First-principles data

[DFT (r2SCAN)] NiNa4O4 (P-421c, #114): E_form = -1.3 eV per atom
[DFT (r2SCAN)] SnK (C2/c, #15): E_form = -0.4 eV per atom
[DFT (r2SCAN)] Cu2LiF6 (C2, #5): E_form = -2.1 eV per atom
[DFT (r2SCAN)] CoMgLiH6 (P4/nmm, #129): E_form = -0.3 eV per atom
[r2SCAN+U] CrInTl2F6 (Fm-3m, #225): E_form = -2.4 eV per atom
[DFT (r2SCAN)] Sn2Mn2Li3 (P4mm, #99): E_form = -0.2 eV per atom
[DFT (r2SCAN)] BiPd6Gd (P4/mmm, #123): E_form = -0.5 eV per atom
[r2SCAN+D3] ZrI (R-3m, #166): E_form = -0.7 eV per atom
[r2SCAN+rVV10] BiTlCs2F6 (Fm-3m, #225): E_form = -2.6 eV per atom
[r2SCAN+rVV10] Ti6Cu2Te (Fmmm): E_form = -0.2 eV per atom
[DFT (r2SCAN)] Ba2CaBiO6 (Fm-3m): E_form = -2.2 eV per atom
[DFT (PBE)] Zr3B4S (R-3m): E_form = -1.1 eV per atom